Computed values

fluorite-type cobalt disilicide (Fm3̄m, #225)
functional: WC
electronic DOS in a window of about ±0.2 eV centered on the Fermi energy: 0.344 states/eV per atom
average electron speed at the Fermi level: 7.521 10⁵ m/s

Ac₂ZnSn (Fm3̄m, #225), (001) biaxial strain, ε = -1%
functional: GGA-PBEsol
electronic DOS in a window of about ±0.2 eV centered on the Fermi energy: 0.879 states/eV per atom
average electron speed at the Fermi level: 3.635 10⁵ m/s
strain-induced change in total energy: 0.824 meV per atom
direction-averaged in-plane stress σip (positive for tension): -0.395 GPa